Calculated properties

* Mo(CO)6 adsorbed on W(110)-(2×1)-O with 0.5 ML O in threefold hollows, associative (non-dissociative) adsorption at 0.88 nm⁻²: vdW-DF2 (remark: at best metastable, as a reacted form is lower in r2SCAN+rVV10; a bond of the surface opens) shortest bond from adsorbate C to surface W 2.10 Å